TlTbSe2 [R-3m]
functional: r2SCAN+rVV10
K0: 46 GPa